[r2SCAN+U] CdNiRhF6 (P-31c): mean Bader charge (Cd) = 1.55 e, mean Bader charge (Ni) = 1.50 e, mean Bader charge (Rh) = 1.28 e, mean Bader charge (F) = -0.72 e